Computed values

VZr3O8(001) surface (No. 71) (6.8 Å film) was studied in DFT (PBE), where its surface energy equals 0.43 J/m2.
NbP(110) surface (No. 109) (7.1 Å film) was studied in DFT (PBE), where its mean distance to the nearest neighbour equals 2.465 Å, its distance between the film's outermost nuclei equals 6.029 Å and its shortest distance between two atoms equals 2.391 Å.
Within r2SCAN+D3(BJ), I(S) (site 3 of 4) in a sheet of Mo3S4Se2 (1 in 12) is found to have a net spin moment of the cell of 1 μB and a largest spin moment on one atom of 0.506 μB.
Within MEAM (force field), Ni2FeMn(110) surface (No. 123) (7.4 Å film) is found to have a surface energy of 1.93 J/m2.
Within DFT (PBEsol), marcasite-type RuSb2(010) surface (6.7 Å film) is found to have a surface energy of 1.28 J/m2.
A thin film exposing the (110) face of CuAl2 (about 12 Å thick, with Pt for the outermost Al) was studied in DFT (PBE), where its work function equals 4.71 eV.
Co4Fe(110) surface (No. 139) (5.2 Å film) was studied in revPBE (remark: doubtful: it includes the strain energy of another functional's geometry), where its surface energy equals 2.52 J/m2.
Within DFT (r2SCAN), Si2CGe(11-20) surface (No. 156) (5.1 Å film) is found to have a work function of 5.09 eV.
ilmenite-type MgSnO3 (R-3) was studied in DFT (LDA), where its formation energy equals -2.28 eV/atom.
Within DFT (PBEsol), Ti2CN (No. 166) is found to have a density of states within about 0.4 eV of the Fermi level of 0.311 states/eV per atom.
Within DFT (PBE), ordered In0.25Ga0.5Al0.25Sb(11-20) surface (No. 160) (11.0 Å film) is found to have an ionization energy of 4.54 eV.
Within DFT (PBEsol), Zn(Ni) (next to 12 Ni) in Ni7Cu (No. 225) (1 in 28) (remark: doubtful) is found to have a net spin moment of the cell of 13.23 μB.